DFT results

r2SCAN meta-GGA predicts that ZrTa₄Ru₅ (space group P4/mmm) has a plasma frequency ωp of 4.31 eV, a root-mean-square Fermi velocity of 4.05 ×10⁵ m/s, a λ × ρ0 of 12.3 ×10⁻¹⁶ Ω m², a smallest principal plasma frequency of 3.23 eV, a highest plasma frequency ωp in any direction of 4.76 eV and a ρ0λ along the best axis of 10.5 ×10⁻¹⁶ Ω m². r2SCAN meta-GGA gives ZrMo (space group P4/nmm) an absorptive part of the interband relative permittivity at 0.5 eV of 97, an absorptive part of the interband relative permittivity at 0.75 eV of 61, an absorptive part of the interband relative permittivity at 1 eV of 38, an absorptive part of the interband relative permittivity at 1.25 eV of 37, an absorptive part of the interband relative permittivity at 1.5 eV of 34 and an absorptive part of the interband relative permittivity at 2 eV of 30. r2SCAN meta-GGA gives Ta₂MoRh (space group P4/mmm) a CIELAB lightness of 82, a CIELAB red-green coordinate a* of -3, a b* value of 3 and a chroma (C*ab) of 5. r2SCAN meta-GGA gives CaLaPt8B2 (space group P6/mmm) an average Bader charge of Ca of 1.46 e, an average Bader charge of La of 1.77 e, an average Bader charge of Pt of -0.49 e and an average Bader charge of B of 0.36 e. r2SCAN meta-GGA gives RuIrGaSi (space group F-43m) an intensity reflection coefficient at 450 nm of 43 %, an intensity reflection coefficient at 550 nm of 43 %, an intensity reflection coefficient at 633 nm of 45 % and an intensity reflection coefficient at 650 nm of 46 %. r2SCAN shifted to the HSE06 gap predicts that KLiV₂O₆ (space group C2/c) has a n(0) of 1.86, an electronic contribution to the dielectric constant of 3.46, a refractive index n (λ = 589 nm) of 1.91, an optical birefringence (λ → ∞) of 0.113, a birefringence at a wavelength of 589 nm of 0.117 and a νd of 23. r2SCAN+U predicts that BiMgMn₂O₆ (space group R3) has a shortest Mn–O distance of 1.92 angstrom, a shortest Mg–O distance of 2.15 angstrom and a shortest Bi–O distance of 2.31 angstrom. r2SCAN meta-GGA predicts that Rb(O₂)₂ (space group Cmce) has a nearest-neighbour O–O distance of 1.27 angstrom and a shortest Rb–O distance of 2.98 angstrom. r2SCAN meta-GGA gives CaAc2IrO6 (space group P21/c) a zz component of the Ca electric-field-gradient tensor in its principal axis system of -0.73 ×10²¹ V/m², an asymmetry parameter of the electric field gradient at Ca of 0.60, an abs(CQ) for Ca of 0.723 MHz, a highest-frequency Ca NQR line of 0.149 MHz, a zz component of the Ac electric-field-gradient tensor in its principal axis system of -23.9 ×10²¹ V/m² and an asymmetry parameter of the electric field gradient at Ac of 0.27. r2SCAN meta-GGA predicts that Ti₃Sb (space group Pmmn) has an average atomic basin volume of titanium from Bader analysis of 14.3 Å^3 and an average atomic basin volume of antimony from Bader analysis of 28.3 Å^3. r2SCAN+rVV10 predicts that C₂H₃N (space group Cmc2₁) has an effective hole mass along the crystallographic c axis of 1.4 m_0, a m*h,a of 2.8 m_0 and a hole effective mass along the b axis of 4.4 m_0. r2SCAN meta-GGA predicts that TiTa3Mn4 (space group P4/mmm) has an average atomic basin volume of titanium from Bader analysis of 9.9 Å^3, an average atomic basin volume of tantalum from Bader analysis of 14.5 Å^3 and an average atomic basin volume of manganese from Bader analysis of 14.4 Å^3.